Calculated properties

Within rev-vdW-DF2, GaIn3Se4 (P3m1, No. 156) is found to have a calculated band gap of 0.25 eV. Within PBE, a (100) slab of NiTiSi2 (around 8 Å in thickness, indices relative to the ordered structure's axes) is found to have a calculated band gap of 0.00 eV. Within PBEsol, a Mg-on-Al substitution (next to 3 As and 1 P) in AlGa2PAs2 (Pm, No. 6) (1/4 substitution) is found to have a unit-cell parameter a of 6.921 Å, a lattice parameter b of 3.924 Å, a cell length c of 9.776 Å, an average distance from the dopant site to its 4 nearest neighbors of 2.523 Å and a per-atom volume change ΔV/V0 of 1.111 %. The (110) surface of LiGaS2 (I-42d) (10.0 Å film) was studied in optB88-vdW, where its electron affinity (EA) equals 3.62 eV.